r2SCAN meta-GGA run on YPdP (space group Pnma) finished: reflectance at a wavelength of 450 nm = 46 %, reflectance at a wavelength of 550 nm = 46 %, reflectance at a wavelength of 633 nm = 46 %, reflectance at a wavelength of 650 nm = 45 %
r2SCAN+rVV10 run on AlIrSr₂ (space group R3m) finished: reflectance at a wavelength of 450 nm = 50 %, reflectance at a wavelength of 550 nm = 41 %, reflectance at a wavelength of 633 nm = 42 %, reflectance at a wavelength of 650 nm = 41 %
r2SCAN meta-GGA run on GaRhLaCa (space group Amm2) finished: reflectance at a wavelength of 450 nm = 51 %, reflectance at a wavelength of 550 nm = 55 %, reflectance at a wavelength of 633 nm = 54 %, reflectance at a wavelength of 650 nm = 53 %
r2SCAN meta-GGA run on DyS (space group Fm-3m) finished: reflectance at a wavelength of 450 nm = 51 %, reflectance at a wavelength of 550 nm = 82 %, reflectance at a wavelength of 633 nm = 89 %, reflectance at a wavelength of 650 nm = 89 %
r2SCAN meta-GGA run on Fe6AlSi (space group P4/mmm) finished: reflectance at a wavelength of 450 nm = 52 %, reflectance at a wavelength of 550 nm = 52 %, reflectance at a wavelength of 633 nm = 53 %, reflectance at a wavelength of 650 nm = 52 %
r2SCAN meta-GGA run on ScZnGa5 (space group P4/mmm) finished: reflectance at a wavelength of 450 nm = 68 %, reflectance at a wavelength of 550 nm = 72 %, reflectance at a wavelength of 633 nm = 74 %, reflectance at a wavelength of 650 nm = 74 %
r2SCAN meta-GGA run on Sr2Au3P (space group Fmmm) finished: reflectance at a wavelength of 450 nm = 46 %, reflectance at a wavelength of 550 nm = 51 %, reflectance at a wavelength of 633 nm = 54 %, reflectance at a wavelength of 650 nm = 54 %
r2SCAN meta-GGA run on Bi₄Ni₃ (space group C2/m) finished: reflectance at a wavelength of 450 nm = 57 %, reflectance at a wavelength of 550 nm = 60 %, reflectance at a wavelength of 633 nm = 64 %, reflectance at a wavelength of 650 nm = 65 %
r2SCAN meta-GGA run on MoRuRhIr (space group Pmmm) finished: reflectance at a wavelength of 450 nm = 70 %, reflectance at a wavelength of 550 nm = 69 %, reflectance at a wavelength of 633 nm = 70 %, reflectance at a wavelength of 650 nm = 70 %
r2SCAN meta-GGA run on Al₃Pt₄Sr₂ (space group Cmce) finished: reflectance at a wavelength of 450 nm = 47 %, reflectance at a wavelength of 550 nm = 51 %, reflectance at a wavelength of 633 nm = 58 %, reflectance at a wavelength of 650 nm = 60 %
r2SCAN meta-GGA run on Sn₂Ag₅Ca (space group Immm) finished: reflectance at a wavelength of 450 nm = 46 %, reflectance at a wavelength of 550 nm = 62 %, reflectance at a wavelength of 633 nm = 65 %, reflectance at a wavelength of 650 nm = 65 %
r2SCAN meta-GGA run on Ga₃PdLaGe (space group I4mm) finished: reflectance at a wavelength of 450 nm = 58 %, reflectance at a wavelength of 550 nm = 57 %, reflectance at a wavelength of 633 nm = 53 %, reflectance at a wavelength of 650 nm = 53 %
r2SCAN meta-GGA run on Ga₂Cu₂Ni₂TiHf (space group P4̄m2) finished: reflectance at a wavelength of 450 nm = 46 %, reflectance at a wavelength of 550 nm = 42 %, reflectance at a wavelength of 633 nm = 42 %, reflectance at a wavelength of 650 nm = 43 %
r2SCAN meta-GGA run on Mg3AgAu2 (space group P-3m1) finished: reflectance at a wavelength of 450 nm = 85 %, reflectance at a wavelength of 550 nm = 85 %, reflectance at a wavelength of 633 nm = 82 %, reflectance at a wavelength of 650 nm = 81 %
r2SCAN meta-GGA run on Au10Zn6Ga (space group P-31m) finished: reflectance at a wavelength of 450 nm = 69 %, reflectance at a wavelength of 550 nm = 74 %, reflectance at a wavelength of 633 nm = 75 %, reflectance at a wavelength of 650 nm = 76 %
r2SCAN meta-GGA run on Rh₂HfY (space group P4/mmm) finished: reflectance at a wavelength of 450 nm = 37 %, reflectance at a wavelength of 550 nm = 40 %, reflectance at a wavelength of 633 nm = 45 %, reflectance at a wavelength of 650 nm = 46 %
r2SCAN meta-GGA run on GaMnRu₂ (space group P4/mmm) finished: reflectance at a wavelength of 450 nm = 52 %, reflectance at a wavelength of 550 nm = 50 %, reflectance at a wavelength of 633 nm = 52 %, reflectance at a wavelength of 650 nm = 54 %
r2SCAN meta-GGA run on Ti₃HfC₂S₂ (space group P3m1) finished: reflectance at a wavelength of 450 nm = 34 %, reflectance at a wavelength of 550 nm = 43 %, reflectance at a wavelength of 633 nm = 49 %, reflectance at a wavelength of 650 nm = 50 %
r2SCAN meta-GGA run on Ag2TeS (space group C2) finished: reflectance at a wavelength of 450 nm = 41 %, reflectance at a wavelength of 550 nm = 54 %, reflectance at a wavelength of 633 nm = 55 %, reflectance at a wavelength of 650 nm = 56 %
r2SCAN meta-GGA run on Pd3P (space group Pnma) finished: reflectance at a wavelength of 450 nm = 45 %, reflectance at a wavelength of 550 nm = 52 %, reflectance at a wavelength of 633 nm = 57 %, reflectance at a wavelength of 650 nm = 57 %
r2SCAN meta-GGA run on Al₅Cu₂La (space group Immm) finished: reflectance at a wavelength of 450 nm = 62 %, reflectance at a wavelength of 550 nm = 63 %, reflectance at a wavelength of 633 nm = 61 %, reflectance at a wavelength of 650 nm = 60 %
r2SCAN meta-GGA run on CaPdAs (space group P63/mmc) finished: reflectance at a wavelength of 450 nm = 37 %, reflectance at a wavelength of 550 nm = 42 %, reflectance at a wavelength of 633 nm = 38 %, reflectance at a wavelength of 650 nm = 35 %
r2SCAN meta-GGA run on IrScSi₃ (space group I4mm) finished: reflectance at a wavelength of 450 nm = 61 %, reflectance at a wavelength of 550 nm = 59 %, reflectance at a wavelength of 633 nm = 59 %, reflectance at a wavelength of 650 nm = 59 %
r2SCAN meta-GGA run on Mn₃Si (space group Fm3̄m) finished: reflectance at a wavelength of 450 nm = 52 %, reflectance at a wavelength of 550 nm = 45 %, reflectance at a wavelength of 633 nm = 42 %, reflectance at a wavelength of 650 nm = 42 %
r2SCAN meta-GGA run on full-Heusler MnNi₂Sb finished: reflectance at a wavelength of 450 nm = 48 %, reflectance at a wavelength of 550 nm = 43 %, reflectance at a wavelength of 633 nm = 39 %, reflectance at a wavelength of 650 nm = 40 %
r2SCAN meta-GGA run on Zn₅Cu₄Sc₂ (space group Fmmm) finished: reflectance at a wavelength of 450 nm = 48 %, reflectance at a wavelength of 550 nm = 60 %, reflectance at a wavelength of 633 nm = 65 %, reflectance at a wavelength of 650 nm = 66 %
r2SCAN meta-GGA run on InZr₂YN (space group P4/mmm) finished: reflectance at a wavelength of 450 nm = 57 %, reflectance at a wavelength of 550 nm = 56 %, reflectance at a wavelength of 633 nm = 50 %, reflectance at a wavelength of 650 nm = 50 %
r2SCAN meta-GGA run on Zn₂Ti₄CN (space group P3̄m1) finished: reflectance at a wavelength of 450 nm = 48 %, reflectance at a wavelength of 550 nm = 43 %, reflectance at a wavelength of 633 nm = 46 %, reflectance at a wavelength of 650 nm = 48 %
r2SCAN+rVV10 run on InSr₂As₂ (space group Cmc2₁) finished: reflectance at a wavelength of 450 nm = 35 %, reflectance at a wavelength of 550 nm = 31 %, reflectance at a wavelength of 633 nm = 30 %, reflectance at a wavelength of 650 nm = 31 %
r2SCAN meta-GGA run on PdRuLa₂ (space group P4/mmm) finished: reflectance at a wavelength of 450 nm = 53 %, reflectance at a wavelength of 550 nm = 57 %, reflectance at a wavelength of 633 nm = 54 %, reflectance at a wavelength of 650 nm = 54 %
r2SCAN meta-GGA run on Ir₂NiW (space group I4/mmm) finished: reflectance at a wavelength of 450 nm = 59 %, reflectance at a wavelength of 550 nm = 54 %, reflectance at a wavelength of 633 nm = 56 %, reflectance at a wavelength of 650 nm = 56 %
r2SCAN meta-GGA run on BiLa₂NF (space group I4̄m2) finished: reflectance at a wavelength of 450 nm = 26 %, reflectance at a wavelength of 550 nm = 17 %, reflectance at a wavelength of 633 nm = 17 %, reflectance at a wavelength of 650 nm = 19 %